DFT results

DFT (r2SCAN) run on Au2Ag in Pnma, (100) surface, 11.6 Å film finished: surface energy γ = 1.1 J m⁻²
DFT-PBEsol run on HfNi₈ in I4/mmm finished: calculated Eg = 0.0 eV